Relaxed structures from a DFT study of atomic Si adsorbed on Rh(211) precovered with 4.5 Si per nm²

They can include metastable forms and reference structures, such as a clean host or a free molecule. Learned potentials proposed many of the starting structures, and made any amorphous part.

A slab (Rh120Si9), relaxed in rev-vdW-DF2 with the first 60 atoms held:
129
Lattice="13.4753 0 0 -2.6951 13.2031 0 0 0 22.5" pbc="T T F"
Rh 6.738 0 6
Rh -0.27 1.32 6
Rh 6.199 2.641 6
Rh -0.808 3.961 6
Rh 5.66 5.281 6
Rh -1.347 6.601 6
Rh 5.121 7.922 6
Rh -1.887 9.242 6
Rh 4.582 10.562 6
Rh -2.426 11.883 6
Rh 2.156 0.44 6.778
Rh 8.624 1.76 6.778
Rh 1.617 3.081 6.778
Rh 8.085 4.401 6.778
Rh 1.078 5.721 6.778
Rh 7.546 7.042 6.778
Rh 0.539 8.362 6.778
Rh 7.007 9.682 6.778
Rh 0 11.002 6.778
Rh 6.468 12.323 6.778
Rh 11.05 0.88 7.556
Rh 4.043 2.2 7.556
Rh 10.511 3.521 7.556
Rh 3.504 4.841 7.556
Rh 9.972 6.161 7.556
Rh 2.965 7.482 7.556
Rh 9.433 8.802 7.556
Rh 2.426 10.122 7.556
Rh 8.894 11.443 7.556
Rh 1.887 12.763 7.556
Rh 0 0 8.334
Rh 6.468 1.32 8.334
Rh -0.539 2.641 8.334
Rh 5.929 3.961 8.334
Rh -1.078 5.281 8.334
Rh 5.39 6.601 8.334
Rh -1.617 7.922 8.334
Rh 4.851 9.242 8.334
Rh -2.156 10.562 8.334
Rh 4.312 11.883 8.334
Rh 8.894 0.44 9.112
Rh 1.887 1.76 9.112
Rh 8.355 3.081 9.112
Rh 1.347 4.401 9.112
Rh 7.816 5.721 9.112
Rh 0.808 7.042 9.112
Rh 7.277 8.362 9.112
Rh 0.27 9.682 9.112
Rh 6.738 11.002 9.112
Rh -0.269 12.323 9.112
Rh 4.312 0.88 9.89
Rh 10.78 2.2 9.89
Rh 3.773 3.521 9.89
Rh 10.241 4.841 9.89
Rh 3.234 6.161 9.89
Rh 9.702 7.482 9.89
Rh 2.695 8.802 9.89
Rh 9.163 10.122 9.89
Rh 2.156 11.443 9.89
Rh 8.624 12.763 9.89
Rh 13.186 1.319 10.58
Rh 6.19 2.626 10.601
Rh 12.651 3.96 10.583
Rh 5.647 5.276 10.589
Rh 12.113 6.598 10.582
Rh 5.107 7.922 10.589
Rh 11.574 9.238 10.581
Rh 4.567 10.574 10.601
Rh 11.034 11.879 10.58
Rh 4.023 13.2 10.582
Rh 2.129 0.435 11.447
Rh 8.595 1.759 11.439
Rh -0.029 10.997 11.448
Rh 6.441 12.314 11.438
Rh 1.595 3.079 11.451
Rh 8.059 4.397 11.456
Rh 1.057 5.718 11.455
Rh 7.518 7.037 11.457
Rh 0.515 8.355 11.453
Rh 6.981 9.676 11.456
Rh 11.038 0.881 12.198
Rh 4.019 2.201 12.2
Rh 10.477 3.52 12.213
Rh 3.482 4.836 12.213
Rh 9.939 6.154 12.21
Rh 2.941 7.477 12.213
Rh 9.4 8.792 12.21
Rh 2.402 10.112 12.201
Rh 8.861 11.432 12.213
Rh 1.866 12.758 12.194
Rh 0.004 0.003 12.91
Rh -0.522 2.644 12.917
Rh 5.943 3.946 12.94
Rh -1.066 5.284 12.923
Rh 5.4 6.602 12.931
Rh -1.608 7.922 12.921
Rh 4.857 9.26 12.941
Rh 11.318 10.556 12.913
Rh 6.478 1.277 12.954
Rh 4.303 11.925 12.953
Rh 8.925 0.445 13.734
Rh 1.839 1.748 13.887
Rh 8.296 3.039 13.873
Rh 1.299 4.39 13.881
Rh 7.764 5.701 13.88
Rh 0.759 7.029 13.879
Rh 7.221 8.356 13.88
Rh 0.217 9.668 13.887
Rh 6.666 11.014 13.874
Rh -0.354 12.302 13.881
Rh 4.293 0.856 14.47
Rh 10.867 2.217 14.544
Rh 3.848 3.514 14.547
Rh 10.311 4.853 14.545
Rh 9.77 7.492 14.546
Rh 2.761 8.833 14.547
Rh 9.228 10.132 14.546
Rh 2.129 11.452 14.469
Rh 8.705 12.781 14.546
Rh 3.315 6.176 14.553
Si 13.112 1.3 14.942
Si 6.071 2.465 14.923
Si 12.57 3.942 14.941
Si 5.56 5.231 14.941
Si 12.021 6.578 14.943
Si 5.009 7.929 14.94
Si 11.479 9.22 14.939
Si 4.395 10.673 14.923
Si 10.936 11.857 14.937

A slab (Rh120Si9), relaxed in rev-vdW-DF2 with the first 60 atoms held:
129
Lattice="13.4753 0 0 -2.6951 13.2031 0 0 0 22.5" pbc="T T F"
Rh 6.738 0 6
Rh -0.27 1.32 6
Rh 6.199 2.641 6
Rh -0.808 3.961 6
Rh 5.66 5.281 6
Rh -1.347 6.601 6
Rh 5.121 7.922 6
Rh -1.887 9.242 6
Rh 4.582 10.562 6
Rh -2.426 11.883 6
Rh 2.156 0.44 6.778
Rh 8.624 1.76 6.778
Rh 1.617 3.081 6.778
Rh 8.085 4.401 6.778
Rh 1.078 5.721 6.778
Rh 7.546 7.042 6.778
Rh 0.539 8.362 6.778
Rh 7.007 9.682 6.778
Rh 0 11.002 6.778
Rh 6.468 12.323 6.778
Rh 11.05 0.88 7.556
Rh 4.043 2.2 7.556
Rh 10.511 3.521 7.556
Rh 3.504 4.841 7.556
Rh 9.972 6.161 7.556
Rh 2.965 7.482 7.556
Rh 9.433 8.802 7.556
Rh 2.426 10.122 7.556
Rh 8.894 11.443 7.556
Rh 1.887 12.763 7.556
Rh 0 0 8.334
Rh 6.468 1.32 8.334
Rh -0.539 2.641 8.334
Rh 5.929 3.961 8.334
Rh -1.078 5.281 8.334
Rh 5.39 6.601 8.334
Rh -1.617 7.922 8.334
Rh 4.851 9.242 8.334
Rh -2.156 10.562 8.334
Rh 4.312 11.883 8.334
Rh 8.894 0.44 9.112
Rh 1.887 1.76 9.112
Rh 8.355 3.081 9.112
Rh 1.347 4.401 9.112
Rh 7.816 5.721 9.112
Rh 0.808 7.042 9.112
Rh 7.277 8.362 9.112
Rh 0.27 9.682 9.112
Rh 6.738 11.002 9.112
Rh -0.269 12.323 9.112
Rh 4.312 0.88 9.89
Rh 10.78 2.2 9.89
Rh 3.773 3.521 9.89
Rh 10.241 4.841 9.89
Rh 3.234 6.161 9.89
Rh 9.702 7.482 9.89
Rh 2.695 8.802 9.89
Rh 9.163 10.122 9.89
Rh 2.156 11.443 9.89
Rh 8.624 12.763 9.89
Rh 13.185 1.332 10.601
Rh 6.188 2.625 10.599
Rh 12.644 3.96 10.583
Rh 5.641 5.277 10.587
Rh 12.124 6.587 10.605
Rh 5.105 7.924 10.597
Rh 11.577 9.235 10.588
Rh 4.565 10.574 10.603
Rh 11.036 11.882 10.586
Rh 4.021 13.198 10.58
Rh 2.129 0.435 11.446
Rh 8.591 1.757 11.433
Rh 1.592 3.075 11.434
Rh 8.057 4.397 11.448
Rh 1.062 5.716 11.442
Rh 7.529 7.041 11.448
Rh 6.992 9.681 11.449
Rh 6.442 12.312 11.435
Rh 0.518 8.358 11.466
Rh -0.032 10.996 11.453
Rh 11.044 0.874 12.191
Rh 4.016 2.2 12.204
Rh 10.483 3.521 12.192
Rh 3.491 4.848 12.206
Rh 9.945 6.159 12.203
Rh 2.939 7.484 12.221
Rh 9.409 8.795 12.212
Rh 2.392 10.102 12.206
Rh 8.871 11.435 12.216
Rh 1.863 12.751 12.195
Rh 0.006 0.021 12.927
Rh 6.464 1.271 12.939
Rh -0.537 2.684 12.95
Rh 5.934 3.953 12.925
Rh 5.41 6.609 12.925
Rh -1.612 7.915 12.943
Rh 4.867 9.264 12.938
Rh -2.154 10.558 12.925
Rh 4.302 11.922 12.947
Rh -1.067 5.227 12.958
Rh 8.927 0.445 13.737
Rh 1.394 4.39 13.734
Rh 1.829 1.767 13.884
Rh 8.257 3.03 13.872
Rh 7.77 5.704 13.887
Rh 0.691 6.982 13.926
Rh 7.236 8.362 13.878
Rh 0.22 9.678 13.891
Rh 6.674 11.02 13.874
Rh -0.351 12.311 13.881
Rh 4.288 0.856 14.467
Rh 10.769 2.214 14.46
Rh 10.206 4.8 14.473
Rh 2.142 11.474 14.474
Rh 8.709 12.801 14.549
Rh 3.871 3.508 14.552
Rh 3.371 6.152 14.644
Rh 9.765 7.481 14.557
Rh 2.8 8.889 14.637
Rh 9.235 10.14 14.551
Si 13.035 1.435 14.923
Si 6.072 2.457 14.919
Si 11.928 6.413 14.911
Si 5.066 7.94 14.913
Si 11.475 9.207 14.94
Si 4.439 10.72 14.942
Si 10.935 11.89 14.936
Si 5.618 5.212 14.956
Si 1.766 7.253 15.94

A slab (Rh120Si9), relaxed in rev-vdW-DF2 with the first 60 atoms held:
129
Lattice="13.4753 0 0 -2.6951 13.2031 0 0 0 22.5" pbc="T T F"
Rh 6.738 0 6
Rh -0.27 1.32 6
Rh 6.199 2.641 6
Rh -0.808 3.961 6
Rh 5.66 5.281 6
Rh -1.347 6.601 6
Rh 5.121 7.922 6
Rh -1.887 9.242 6
Rh 4.582 10.562 6
Rh -2.426 11.883 6
Rh 2.156 0.44 6.778
Rh 8.624 1.76 6.778
Rh 1.617 3.081 6.778
Rh 8.085 4.401 6.778
Rh 1.078 5.721 6.778
Rh 7.546 7.042 6.778
Rh 0.539 8.362 6.778
Rh 7.007 9.682 6.778
Rh 0 11.002 6.778
Rh 6.468 12.323 6.778
Rh 11.05 0.88 7.556
Rh 4.043 2.2 7.556
Rh 10.511 3.521 7.556
Rh 3.504 4.841 7.556
Rh 9.972 6.161 7.556
Rh 2.965 7.482 7.556
Rh 9.433 8.802 7.556
Rh 2.426 10.122 7.556
Rh 8.894 11.443 7.556
Rh 1.887 12.763 7.556
Rh 0 0 8.334
Rh 6.468 1.32 8.334
Rh -0.539 2.641 8.334
Rh 5.929 3.961 8.334
Rh -1.078 5.281 8.334
Rh 5.39 6.601 8.334
Rh -1.617 7.922 8.334
Rh 4.851 9.242 8.334
Rh -2.156 10.562 8.334
Rh 4.312 11.883 8.334
Rh 8.894 0.44 9.112
Rh 1.887 1.76 9.112
Rh 8.355 3.081 9.112
Rh 1.347 4.401 9.112
Rh 7.816 5.721 9.112
Rh 0.808 7.042 9.112
Rh 7.277 8.362 9.112
Rh 0.27 9.682 9.112
Rh 6.738 11.002 9.112
Rh -0.269 12.323 9.112
Rh 4.312 0.88 9.89
Rh 10.78 2.2 9.89
Rh 3.773 3.521 9.89
Rh 10.241 4.841 9.89
Rh 3.234 6.161 9.89
Rh 9.702 7.482 9.89
Rh 2.695 8.802 9.89
Rh 9.163 10.122 9.89
Rh 2.156 11.443 9.89
Rh 8.624 12.763 9.89
Rh 13.183 1.331 10.601
Rh 6.19 2.624 10.597
Rh 12.645 3.959 10.583
Rh 5.64 5.277 10.588
Rh 12.119 6.586 10.602
Rh 5.107 7.924 10.591
Rh 11.571 9.235 10.592
Rh 4.569 10.573 10.603
Rh 11.03 11.879 10.591
Rh 4.023 13.197 10.582
Rh 2.13 0.434 11.445
Rh 8.593 1.758 11.43
Rh 1.594 3.074 11.434
Rh 8.059 4.395 11.446
Rh 1.054 5.721 11.439
Rh 7.524 7.025 11.433
Rh -0.017 10.999 11.442
Rh 6.444 12.325 11.418
Rh 0.516 8.357 11.453
Rh 6.988 9.679 11.465
Rh 11.046 0.871 12.197
Rh 4.018 2.197 12.2
Rh 10.485 3.523 12.189
Rh 3.499 4.844 12.201
Rh 9.943 6.163 12.207
Rh 2.937 7.483 12.22
Rh 9.405 8.79 12.226
Rh 2.403 10.113 12.204
Rh 8.866 11.435 12.227
Rh 1.869 12.756 12.194
Rh 0.006 0.019 12.924
Rh 6.467 1.276 12.944
Rh -0.534 2.687 12.949
Rh 5.94 3.947 12.927
Rh 5.416 6.604 12.932
Rh -1.601 7.906 12.936
Rh 4.849 9.262 12.941
Rh -2.138 10.558 12.915
Rh -1.062 5.238 12.956
Rh 4.313 11.935 12.962
Rh 8.934 0.452 13.734
Rh 1.383 4.407 13.733
Rh 1.826 1.771 13.881
Rh 8.266 3.034 13.877
Rh 7.779 5.698 13.88
Rh 0.757 7 13.872
Rh 7.218 8.334 13.93
Rh 0.22 9.662 13.89
Rh 6.654 11.036 13.927
Rh -0.356 12.31 13.879
Rh 4.286 0.86 14.467
Rh 10.773 2.225 14.457
Rh 3.859 3.517 14.543
Rh 10.226 4.804 14.465
Rh 2.113 11.46 14.476
Rh 3.327 6.169 14.563
Rh 9.811 7.453 14.574
Rh 2.746 8.833 14.566
Rh 8.729 12.831 14.576
Rh 9.255 10.133 14.65
Si 13.044 1.443 14.927
Si 6.068 2.462 14.92
Si 5.575 5.222 14.94
Si 12.009 6.419 14.927
Si 4.959 7.912 14.93
Si 11.508 9.187 14.93
Si 4.34 10.661 14.917
Si 10.947 11.895 14.925
Si 7.221 9.753 15.797

A slab (Rh120Si9), relaxed in rev-vdW-DF2 with the first 60 atoms held:
129
Lattice="13.4753 0 0 -2.6951 13.2031 0 0 0 22.5" pbc="T T F"
Rh 6.738 0 6
Rh -0.27 1.32 6
Rh 6.199 2.641 6
Rh -0.808 3.961 6
Rh 5.66 5.281 6
Rh -1.347 6.601 6
Rh 5.121 7.922 6
Rh -1.887 9.242 6
Rh 4.582 10.562 6
Rh -2.426 11.883 6
Rh 2.156 0.44 6.778
Rh 8.624 1.76 6.778
Rh 1.617 3.081 6.778
Rh 8.085 4.401 6.778
Rh 1.078 5.721 6.778
Rh 7.546 7.042 6.778
Rh 0.539 8.362 6.778
Rh 7.007 9.682 6.778
Rh 0 11.002 6.778
Rh 6.468 12.323 6.778
Rh 11.05 0.88 7.556
Rh 4.043 2.2 7.556
Rh 10.511 3.521 7.556
Rh 3.504 4.841 7.556
Rh 9.972 6.161 7.556
Rh 2.965 7.482 7.556
Rh 9.433 8.802 7.556
Rh 2.426 10.122 7.556
Rh 8.894 11.443 7.556
Rh 1.887 12.763 7.556
Rh 0 0 8.334
Rh 6.468 1.32 8.334
Rh -0.539 2.641 8.334
Rh 5.929 3.961 8.334
Rh -1.078 5.281 8.334
Rh 5.39 6.601 8.334
Rh -1.617 7.922 8.334
Rh 4.851 9.242 8.334
Rh -2.156 10.562 8.334
Rh 4.312 11.883 8.334
Rh 8.894 0.44 9.112
Rh 1.887 1.76 9.112
Rh 8.355 3.081 9.112
Rh 1.347 4.401 9.112
Rh 7.816 5.721 9.112
Rh 0.808 7.042 9.112
Rh 7.277 8.362 9.112
Rh 0.27 9.682 9.112
Rh 6.738 11.002 9.112
Rh -0.269 12.323 9.112
Rh 4.312 0.88 9.89
Rh 10.78 2.2 9.89
Rh 3.773 3.521 9.89
Rh 10.241 4.841 9.89
Rh 3.234 6.161 9.89
Rh 9.702 7.482 9.89
Rh 2.695 8.802 9.89
Rh 9.163 10.122 9.89
Rh 2.156 11.443 9.89
Rh 8.624 12.763 9.89
Rh 13.183 1.331 10.602
Rh 6.187 2.622 10.602
Rh 12.646 3.959 10.581
Rh 5.639 5.277 10.586
Rh 12.119 6.586 10.601
Rh 5.105 7.924 10.589
Rh 11.574 9.236 10.589
Rh 4.566 10.575 10.604
Rh 11.04 11.882 10.59
Rh 4.022 13.198 10.587
Rh 8.595 1.759 11.43
Rh 1.59 3.073 11.436
Rh 8.055 4.395 11.446
Rh 1.052 5.721 11.437
Rh 6.447 12.313 11.434
Rh 2.134 0.436 11.459
Rh 7.519 7.039 11.453
Rh 0.512 8.355 11.455
Rh 6.984 9.678 11.456
Rh -0.024 10.996 11.464
Rh 11.042 0.875 12.19
Rh 4.007 2.19 12.2
Rh 10.486 3.524 12.191
Rh 3.498 4.841 12.2
Rh 9.943 6.159 12.198
Rh 2.934 7.484 12.215
Rh 9.405 8.792 12.212
Rh 2.387 10.112 12.199
Rh 8.869 11.433 12.218
Rh 1.868 12.755 12.213
Rh 0.002 0.026 12.937
Rh 6.472 1.269 12.949
Rh -0.541 2.689 12.948
Rh 5.933 3.946 12.923
Rh 5.406 6.605 12.924
Rh -1.606 7.9 12.939
Rh 4.856 9.264 12.937
Rh 11.321 10.549 12.93
Rh -1.065 5.239 12.953
Rh 4.31 11.93 12.958
Rh 8.926 0.448 13.738
Rh 1.385 4.414 13.734
Rh 1.813 1.796 13.876
Rh 8.267 3.039 13.873
Rh 7.767 5.701 13.883
Rh 0.756 6.995 13.876
Rh 7.223 8.355 13.875
Rh 0.219 9.634 13.881
Rh 6.677 11.015 13.874
Rh -0.401 12.298 13.943
Rh 4.321 0.926 14.534
Rh 10.769 2.22 14.459
Rh 3.856 3.543 14.543
Rh 10.223 4.813 14.468
Rh 3.33 6.18 14.547
Rh 9.768 7.467 14.544
Rh 2.769 8.811 14.544
Rh 2.188 11.402 14.533
Rh 9.231 10.121 14.561
Rh 8.69 12.806 14.556
Si 13.027 1.446 14.927
Si 6.107 2.502 14.929
Si 5.575 5.237 14.941
Si 11.997 6.422 14.924
Si 5.023 7.929 14.939
Si 11.479 9.173 14.941
Si 4.453 10.655 14.933
Si 10.868 11.87 14.926
Si 0.77 12.53 15.954
